Computed values

Crystal; System; Functional; Remark; Result
freestanding (001)-oriented tetragonal Hf0.5Zr0.5O2 (P42/nmc) thin film with a thickness of 12 cation layers; 3.6 x 3.6 x 5.2 Å reference cell for hkl, interleaved Hf and Zr planes, uncovered surfaces; r2SCAN+rVV10; not checked against measurements; "distance between cation planes 1 and 2, counting inward from the surface (average of top and bottom faces) 2.634 angstrom; distance between cation planes 2 and 3, counting inward from the surface (average of top and bottom faces) 2.609 angstrom; distance between cation planes 3 and 4, counting inward from the surface (average of top and bottom faces) 2.596 angstrom; distance between cation planes 4 and 5, counting inward from the surface (average of top and bottom faces) 2.591 angstrom; distance between cation planes 5 and 6, counting inward from the surface (average of top and bottom faces) 2.590 angstrom; distance between cation planes 6 and 7, counting inward from the surface (average of top and bottom faces) 2.590 angstrom"
m-HfO2 (110) slab in vacuum (P21/c, 6 cation layers); nothing adsorbed on either face; r2SCAN+rVV10; not checked against measurements; "distance between cation planes 1 and 2, counting inward from the surface (average of top and bottom faces) 1.243 angstrom; distance between cation planes 2 and 3, counting inward from the surface (average of top and bottom faces) 2.280 angstrom; distance between cation planes 3 and 4, counting inward from the surface (average of top and bottom faces) 1.375 angstrom"
a free-standing (010) film of 6 cation layers cut from monoclinic (P21/c) ZrO2; with 2 × (O replaced by NH) on each face per 27 Å² cell; r2SCAN+rVV10; not checked against measurements; "distance between cation planes 1 and 2, counting inward from the surface (average of top and bottom faces) 2.290 angstrom; distance between cation planes 2 and 3, counting inward from the surface (average of top and bottom faces) 2.656 angstrom; distance between cation planes 3 and 4, counting inward from the surface (average of top and bottom faces) 2.604 angstrom"